Crystal & Symmetry & Theory & Pugh's ratio B/G & Longitudinal sound velocity v$_L$ [km s⁻¹] & Sound velocity v$_T$ (shear mode) [km s⁻¹] & Debye velocity [km s⁻¹] & Θ$_D$ [K] & Amorphous limit of the lattice thermal conductivity [W m⁻¹ K⁻¹] \\
\hline
monoclinic Sr$_2$P$_2$Se$_6$ & P2$_1$/c, No. 14 & r2SCAN+rVV10 & 2.04 & 3.52 & 1.92 & 2.14 & 213 & 0.46 \\